Simulation summary

* antimonselite (Sb2Se3), bromine-for-selenium substitution, on the 4c site with 3 Sb neighbours at a mean 2.76 Å: r2SCAN+rVV10 Bader charge of the Br atom (defect charge +1) -0.53 e, Bader charge of the Br atom (defect charge -1) -0.56 e